{"compound": "lone molybdenum adatom on a pseudomorphic Rh monolayer film on Ru(0001)", "method": "RPBE", "remark": "not checked against measurements; the added element's arrangement is assumed", "Ea for hopping along the fast-diffusion direction [eV]": 0.500}